[r2SCAN] Ni₂TaSn [No. 194]: ω_p = 3.01 eV, √⟨v_F²⟩ = 2.89 ×10⁵ m/s, ρ·λ = 16.4 ×10⁻¹⁶ Ω m², smallest principal plasma frequency = 2.84 eV, largest intraband plasma frequency = 3.09 eV, best-axis ρλ = 16.0 ×10⁻¹⁶ Ω m²
[r2SCAN] LiAcMgPt₂ [No. 119]: bare conduction-electron plasma energy E_p = 4.44 eV, smallest principal Drude plasma energy ħω_p = 4.04 eV, lowest plasmon frequency = 10.03 eV, Q_LSP (−ε′/ε″) at 633 nm = 0.20, total solar absorptance of an opaque surface = 39 %, T_vis of a 10 nm film = 38 %
[r2SCAN] Pd₁₅AuIn₄ [No. 123]: reflection dip wavelength λ_dip = 630 nm, R at the reflectance dip = 60 %
[r2SCAN] FePdGa₂ [No. 123] (remark: metallic, and in good metals electrons carry most of the heat): bulk-to-shear modulus ratio = 2.26, longitudinal wave speed c_L = 4.86 km/s, speed of sound (transverse waves) = 2.57 km/s, Debye-averaged speed of sound = 2.87 km/s, Debye temperature (Θ_D) = 359 K, minimum lattice thermal conductivity = 0.98 W/(m K)
[r2SCAN] Y₂Al₂Ge₂C [No. 139]: optical dielectric constant (real part, 633 nm) = 6.3, dielectric loss factor ε″ at 633 nm wavelength = 26
[r2SCAN] VGa₃ [No. 139]: ω_p = 1.35 eV, √⟨v_F²⟩ = 2.23 ×10⁵ m/s, ρ·λ = 69.6 ×10⁻¹⁶ Ω m², smallest principal plasma frequency = 1.27 eV, largest intraband plasma frequency = 1.52 eV, best-axis ρλ = 54.6 ×10⁻¹⁶ Ω m²
[r²SCAN + SOC] C₇H₆N₄Zn [No. 15]: valence-band spin-splitting energy = 0.00 meV, valence-band spin-splitting coefficient α = 0.00 eV Å, spin splitting Δ_CB = 0.00 meV, k-linear conduction-band spin-splitting coefficient = 0.00 eV Å
[r²SCAN + SOC] C₂₁H₂₅NO₆ [No. 1]: valence-band spin-splitting energy = 0.00 meV, spin splitting Δ_CB = 0.00 meV
[r2SCAN] RhZnIn [No. 189]: width of the hyperbolic region = 0.00 eV, average interband ε₂ between 800 and 2500 nm = 35
[r2SCAN] Cm₂B₄O₉ [No. 2]: nearest-neighbour bond length d(B–O) = 1.36 angstrom, nearest-neighbour distance d(Cm–O) = 2.33 angstrom
[r²SCAN+rVV10] C₄H₁₆B₁₀ [No. 15]: m_h* (4° from a*) = 9.8 m_e, effective hole mass parallel to b = 10 m_e, hole effective mass m_h* at 4° from [001] = 25 m_e
[r2SCAN] BaLa2MnS5 [I4/mcm]: n(Ba 5p) per atom summed over filled states = 6.0, centroid of the occupied Ba 5p PDOS (E_VBM = 0) = -12.73 eV, n(La 5d) per atom summed over filled states = 1.8, n(La 4f) per atom summed over filled states = 0.2, centroid of the occupied La 4f PDOS (E_VBM = 0) = -1.72 eV, n(Mn 3d) per atom summed over filled states = 5.4
[HSE06] C₂₈H₃₀N₄O₂S₂ [No. 2]: calculated direct band gap = 1.68 eV, calculated SOC-corrected band gap = 1.46 eV
[r²SCAN+U] Sr₆YFe(BO₃)₆ [No. 148]: density of states effective mass for electrons = 23 m_e, effective density of states at the conduction band edge at 300 K = 2.8e+21 cm⁻³, gap to the next-higher conduction band in the same spin channel = 0.00 eV, exchange splitting between the conduction band minima of the two spin channels = 2.84 eV, effective hole mass = 11 m_e, m_dh* = 9.3 m_e
[r2SCAN] VPd₂Pt [No. 123]: calculated bandgap energy = 0.00 eV
[r²SCAN+rVV10] NaScGe₂Cl₈ [No. 2]: E above hull = 41 meV per atom, cohesion energy = 3.63 eV per atom, density = 2.68 g/cc